Calculated properties

| Compound | Symmetry | Case | Method | ε(0) | measured |
|---|---|---|---|---|---|
| SrBiO2I | Cmcm | +1% biaxial strain in the (010) plane | PBEsol | 14.3 | - |
| rhombohedral magnesium metasilicate (MgSiO3) | R32 | - | PBEsol | 10.4 | MgSiO3 (phase not stated): static permittivity 6 (ceramic, at 1 MHz) |